Within scalar-relativistic CCSD(T), the Be–O pair (neutral atoms, isolated) (lowest-energy state found, with respect to the isolated atoms) (remark: not checked against measurements) is found to have a pair potential V(r) at r = 0.05 Å of 6744.3 eV, a pair potential V(r) at r = 0.15 Å of 1388.3 eV, a pair potential V(r) at r = 0.2 Å of 819.0 eV, a pair potential V(r) at r = 0.25 Å of 515.6 eV, a pair potential V(r) at r = 0.3 Å of 341.7 eV and a pair potential V(r) at r = 0.35 Å of 237.1 eV.
Heusler Rh2CuSn (geometry optimized at the r²SCAN level) was studied in LAK + Boltzmann transport with a constant mean free path (remark: the same calculation in r2SCAN missed its lab check), where its effective carrier density derived from the magnitude of the averaged Hall coefficient at 295 K equals 1.48 ×10²² cm⁻³ and its Hall mobility μ_H at 295 K per nanometer of mean free path equals 3.15 cm²/Vs.
Within RPBE on r2SCAN geometries, dissolved Ti in TaSi2 in P6222 (rich limits set by the pure elements or spontaneous vacancies, ignoring other compounds) (remark: the same calculation in r2SCAN missed its lab check; this route is in doubt) is found to have a Q (V_Ta mechanism, equilibrium, Ta-rich, from the most stable site) of 8.28 eV and an equilibrium activation energy for diffusion by the Ta vacancy mechanism, relative to its most stable site (Si-rich limit) of 6.94 eV.
Within binary-encounter-Bethe (BEB) theory on Hartree-Fock orbitals with an ωB97M-V threshold, gaseous Hf(SiH3)(OMe)3 (name: trimethoxo(silyl)hafnium) (remark: not checked against measurements; Hartree-Fock's electronic state may differ from DFT's) is found to have a maximum total EI cross section of 20.9 Å² and an electron energy at the ionization cross section maximum of 78 eV.